Calculated properties

According to GAM, MgHfCu4Zn2 (P4/mmm) has an electronic density of states near the Fermi level (within about 0.2 eV) of 0.367 states/eV per atom.
At the vdW-DF-cx level, CaMgIn (P4/nmm) (external pressure of 3 GPa) shows an electronic density of states near the Fermi level (within about 0.2 eV) of 0.425 states/eV per atom.
According to HSE12s+SOC, Pt3Rh (Pm-3m) (at 4 GPa) has an electronic density of states near the Fermi level (within about 0.2 eV) of 1.226 states/eV per atom and an average v_F of 3.152 10⁵ m/s.
According to DFT-PBEsol, Mn2Ge (P63/mmc) has an electronic density of states near the Fermi level (within about 0.2 eV) of 0.936 states/eV per atom, a spin polarization near the Fermi level of -19.95 % and a highest spin magnetic moment among all atomic sites of 2.165 μ_B.
According to WC, Zn2Si (Fm-3m) has an electronic density of states near the Fermi level (within about 0.2 eV) of 0.223 states/eV per atom and an average v_F of 10.11 10⁵ m/s.
According to LDA (VWN), Lu2AsTe (R-3m) has an electronic density of states near the Fermi level (within about 0.2 eV) of 0.363 states/eV per atom and an average v_F of 6.226 10⁵ m/s.
At the DFT-HSE06 level, AlHf4N4 (I4/m) shows an electronic density of states near the Fermi level (within about 0.2 eV) of 0.358 states/eV per atom.
At the AM05 level, RuRh3Ga4 (P4/mmm) shows an electronic density of states near the Fermi level (within about 0.2 eV) of 0.265 states/eV per atom.
According to r²SCAN-L, NbTiC2 (P4/mmm) has an electronic density of states near the Fermi level (within about 0.2 eV) of 0.326 states/eV per atom and an average v_F of 6.207 10⁵ m/s.
According to LDA (VWN), TaAu5 (C2/m) (-1.5% equibiaxial strain in (001)) has an electronic density of states near the Fermi level (within about 0.2 eV) of 0.458 states/eV per atom.
At the DFT-HSE06 level, Hf4InAl (P-6m2) shows an electronic density of states near the Fermi level (within about 0.2 eV) of 0.758 states/eV per atom, a Hill shear modulus of 58.57 GPa, a Young's modulus (Voigt–Reuss–Hill average) of 150.1 GPa, an elastic stiffness constant C11 of 196.7 GPa, an elastic stiffness constant C12 of 111.7 GPa and an elastic stiffness constant C13 of 48.65 GPa.
According to vdW-DF2, BaY2Ag3 (P4/mmm) has an electronic density of states near the Fermi level (within about 0.2 eV) of 0.839 states/eV per atom.